Computed values

At the LDA level, monoclinic Sc₂Fe₂CSn₂ [C2/m] (alternating spin-up and spin-down (010) planes) (remark: doubtful: it includes the strain energy of another functional's geometry) shows an E − EFM (reference started ferromagnetic) of -40.64 meV per Fe atom.

At the r2SCAN level, tetragonal NiPdSi [P4/nmm] shows a D_calc of 8.497 g/cc, a mean nearest-neighbour (NN) spacing of 2.321 Å, an a-axis lattice constant of 3.534 Å, a c-axis lattice parameter of 6.046 Å and a mean distance d_avg of the 8 nearest atoms from the Ni site of 2.394 Å.